formula & symmetry & case & theory & remark & result \\
\hline
O interstitial near the amorphous HfO2/amorphous In3GaZn2O8 interface & - & 0.3 Å into the amorphous In3GaZn2O8 from interface 2, bonded to 1 Hf + 1 In + 1 O at charge 0, bonded to 2 Hf + 1 In at charge -2, Fermi level at the VBM of amorphous In3GaZn2O8, against O2 molecules & HSE06 hybrid DFT & one site in one model; its depth differs with its charge; not checked against measurements & E_form(q = -2) 5.17 eV \\
ordered Hf0.5Zr0.5O2 & #7 & nearest-neighbor Y_{Zr}–V_{O} pair, at an O site coordinated by 1 Hf and 2 Zr (mean distance 2.11 Å), magnetic moment 0 μB in charge state -1 and 1 μB in charge state -2, metastable configuration in charge state -1 & HISS & one charge is never the lowest (negative U); the pair isn't bound at some charges; such barriers missed their lab check, and real ones can be far lower & classical electron capture barrier at charge -1 from the configuration coordinate diagram 0.06 eV; ΔEb for e⁻ capture (Marcus), initial charge state -1 0.06 eV \\
niobium disilicide & #180 & unsupported (10-11) film with a thickness of 1.13 nm, made, 29 atomic planes, both surfaces truncated at the Si plane 0.67 Å above the next Si plane, current in the [11-2-3] direction at 300 K & PBEsol + non-self-consistent spin-orbit coupling on rescaled r2SCAN geometries & not checked against measurements; partly reconstructed from the ideal cut & ballistic conductance per unit width at E − EF = -0.2 eV 3.04 G₀/nm; ballistic conductance per unit width at E − EF = -0.1 eV 3.12 G₀/nm; ballistic conductance per unit width at E − EF = +0.1 eV 3.88 G₀/nm; ballistic conductance per unit width at E − EF = +0.2 eV 3.34 G₀/nm \\
GaN(10-10) terminated with one F per top Ga and one H per top N, after adsorption of 8.1 HF per nm² & - & cell area 0.99 nm² & RPBE//r2SCAN+rVV10 & a rebuilt layer, which a real surface needn't reach & shift of the vacuum level from the unmodified surface, relative to the potential deep in the slab 0.51 eV \\
fluorinated wurtzite-phase ZnO(10-10) carrying 11.9 F/nm² & - & Cl atom (in Cl2HSi; bonded to Si; Cl-Si 2.03 Å) of reacted SiHCl3 (split into Cl2HSi (on O) and Cl (on Zn)), adsorbate coverage of 0.75 per nm² & r2SCAN on r2SCAN+rVV10 geometries & the surface is metastable, as it has a lower form; other products may be lower & Bader charge on Cl in the ground state -0.72 e; Bader atomic charge q(Cl) in the core-hole final state, hole charge counted 0.03 e; Bader electrons gained by the adsorbate upon core-hole creation (overestimates the charge transfer) 0.14 \\
Na2Si2O5 in non-crystalline form & - & one H2 molecule, at one cell's bottleneck, in a ring of 2 Na, 4 Si and 6 O atoms, centred 2.25 Å from the nearest atom of the undisturbed glass, closest contact H to O 2.10 Å & rev-vdW-DF2 on r2SCAN+rVV10 geometries & not checked against measurements; a learned potential made the glass; one of the path's saddles is unconfirmed, so the barrier may be too low & permeation activation energy EP (maximum along the most favorable pathway through the glass, measured from the free gas) 0.53 eV; migration barrier from the lowest-energy site to the highest saddle point on the most favorable path through the glass 0.68 eV \\
tantalum nitride & #187 & Ge_{N} defect & r2SCAN meta-GGA & not checked against measurements; may not be converged with the cell's size & dissolution energy of Ge with bulk Ge and N2 as reference states 7.09 eV \\
lattice diffusion of F in Rh & - & - & RPBE+D4 & the same calculation in r2SCAN missed its lab check & activation energy for migration of the F–vacancy pair on Rh sites 1.86 eV; migration barrier of interstitial F 0.79 eV \\
Cu2Al3 & #164 & free-standing [2-1-10] nanowire (d = 0.47 nm), wire stoichiometry Al3Cu2, 5 atoms in the 1D unit cell & RPBE on rescaled r2SCAN geometries & run without spin, though it may be magnetic & g(EF), electronic density of states per atom at the Fermi level 1.11 states/(eV atom) \\
amorphous Si2N2O (1.7 NH2, 3.4 OH, 3.4 NH per nm²) with 6.8 HF per nm² adsorbed & - & cell area 1.18 nm² & r2SCAN+rVV10 & a rebuilt layer, which a real surface needn't reach; one patch of a glass that a learned potential made; the starting surface has a lower form & q_N from Bader analysis before modification, averaged over surface N that will bond to 1 added H -2.40 e; ⟨q_Bader⟩ after modification, surface N coordinated by 1 added H -2.02 e; initial mean bond distance to back-bonded Si neighbors, intact bonds, for surface N that takes up 1 added H 1.728 Å; post-modification average N–Si back-bond distance (unbroken bonds) at surface N sites with 1 added H 1.701 Å \\
free-standing GeO2 in the rutile structure (P42/mnm, (110) slab, thickness = 6 cation layers) & - & 2×1 cell, bare, 2 Sc_Ge + 1 V_O per 36 Å² cell, dopants in the second cation layer & PBEsol on r2SCAN+rVV10 geometries & the same calculation in r2SCAN+rVV10 missed its lab check & Sc segregation energy relative to the central layer of the film, negative for favorable segregation -0.213 eV per Sc \\
silicon carbide & #186 & Al on the Si sublattice at the C-terminated core of the Frank partial dislocation of vacancy character, 4H polytype, b = 1/4[0001], line direction ⟨11-20⟩, fault plane (0001), lowest-energy core found, one defect every 12.3 Å along the line & r2SCAN meta-GGA & not checked against measurements & ε(+1/0) − E_VBM,bulk at the core 0.75 eV; ε(0/-1) − E_VBM,bulk at the core 1.03 eV \\
gas-phase dissociative ionization e⁻ + TiCl(NMe2) → TiCl + NMe2⁺ (rearranged) + 2 e⁻ & - & - & B2GP-PLYP-D3(BJ)//ωB97X-D3(BJ) & not checked against measurements & thermochemical threshold Eth(0 K) 9.37 eV \\
a-SiO2 with 4.1 OH/nm² & - & etch step (*O)2SiF2 + HF(g) + NH3(g) → (*O)SiF3 + *OH + NH3(g) (HF breaking the Si-O back bond, with NH3 as the proton's relay; once the site has reacted with 1 HF), Si site with initial d(Si–F) = 1.57, 1.58 Å and d(Si–O) = 1.59, 1.61 Å, 1.45 nm² supercell & ωB97M-V//r2SCAN+rVV10 & not checked against measurements; a proton is already shared or passed in the adsorbed state; one patch of a glass that a learned potential made; one site of one small amorphous model; the surface is metastable, as it has a lower form & E_ads of both molecules together before reaction (negative if bound) -1.63 eV \\
AlAs (F-43m) with Se on 1.56% of the As sites (3.4×10²⁰ cm⁻³) & - & periodic array of neutral dopants, at the undoped r2SCAN lattice, no spin-orbit coupling & TASK on r2SCAN geometries & not checked against measurements & M_rms·V_cell for dopant scattering of electrons (q = 1.11 Å⁻¹, states 0.00 eV from Ec) 87 eV Å³ \\
amorphous In-Zn-O with In:Zn = 1:5 & - & In atom (bonded to 4 O; 3.93 Å from the defect) at an O vacancy (charge +2; the missing O was bonded to 2 In and 2 Zn; nearest metals In at 2.4 Å, In at 2.5 Å, Zn at 2.6 Å, Zn at 2.6 Å and Zn at 3.4 Å) & r2SCAN meta-GGA & not checked against measurements; a learned potential made the glass; without the cell's charged background, about 0.2 eV higher per unit of positive charge; with the core hole its sign may differ & initial-state chemical shift of the In 1s binding energy from its mean in the defect-free film 0.46 eV; ΔEB(In 1s, initial state) with respect to the same site in the defect-free cell -0.05 eV \\